Simulation summary

According to DFT (PBEsol), a C-on-N substitution (CN) (site 1 of 2) in Sc₂InN₃ (space group Immm) (1 in every 15 substituted) has a lattice constant a of 3.231 Å, a lattice constant b of 4.567 Å, a lattice constant c of 9.558 Å, a mean distance from the doped site to its 6 nearest neighbours of 2.274 Å and a change in volume per atom of 0.756 %.
According to vdW-DF-C09, a neutral Se-on-Ge antisite (SeGe) in a sheet of GeSb₂Se₄ (28-site supercell) (remark: doubtful) has an ionization energy of 4.86 eV.
According to DFT (LDA), an I-on-S substitution (IS) in SbTaS₂Se₂ (space group P6̄m2) (x_I = 25%) has a density of states within about 0.4 eV of the Fermi level of 0.562 states/eV per atom.
At the DFT (PBEsol) level, a neutral missing Ba atom (VBa) in BaMn₂Sb₂ (space group I4/mmm) (25-atom host supercell, chemical potentials taken from the elemental phases) shows a defect formation energy of 3.33 eV.
At the PBE+D3(BJ) level, Tl₃Ag (space group Fm3̄m) (remark: doubtful) shows a density of states within about 0.4 eV of the Fermi level of 0.442 states/eV per atom.
According to DFT (PBEsol), the (001) surface of orthorhombic-I HfO2 (space group Pbca) (5.0 Å film) has an ionization energy of 7.37 eV.
At the DFT (PBEsol) level, a S-on-Sb substitution (SSb) (next to 4 Al) in GaAl₄Sb₅ (space group Cm) (1 in every 15 substituted) shows a calculated widest gap near the Fermi level of 0.555 eV and a calculated gap between filled and empty levels of 0.000 eV. As measured, Al0.8Ga0.2Sb (alloy, F-43m) has a band gap of 1.49 eV (300 K, cast ingot, p-type 8.6e17 to 2.8e18 cm-3, optical).
At the revPBE level, a thin film exposing the (001) face of HfNi₄As₂ (about 8 Å thick, orientation given in the ordered crystal's axes, with iron in place of the outermost nickel) shows a work function of 3.93 eV.